Computed values

1. reaction Cu(Cp)* + H* → Cu* + CpH* on Cu(111): harmonic transition-state theory on rev-vdW-DF2 (remark: this method missed its lab check on barriers; only an estimate, as no saddle converged) common logarithm of the rate constant of the forward reaction in s⁻¹ per site, at 200 °C and unit coverages 0.5, common logarithm of the rate constant of the forward reaction in s⁻¹ per site, at 300 °C and unit coverages 2.8, common logarithm of the rate constant of the forward reaction in s⁻¹ per site, at 400 °C and unit coverages 4.4, log10 of the reverse rate constant in s⁻¹ at 300 °C, per site at unit coverages 8.6